Computed values

At the PBEsol level, InPdPtSc (space group #216) shows a DOS near EF (about ±0.2 eV) of 0.472 states/eV per atom, a mean Fermi speed of 6.665 10⁵ m/s, a Hill shear modulus of 37.87 GPa, an isotropic Young's modulus in the Voigt–Reuss–Hill (VRH) scheme of 104.8 GPa and a polycrystalline Poisson's ratio ν (Hill average) of 0.384.